Computed values

| Crystal | Symmetry | System | Functional | Direction-averaged surface stress (tensile positive) [N/m] |
|---|---|---|---|---|
| tetragonal yttrium cobalt boride YCo₂B₂(103) | I4/mmm, No. 139 | Co-terminated, with B beneath | r2SCAN | 1.5 |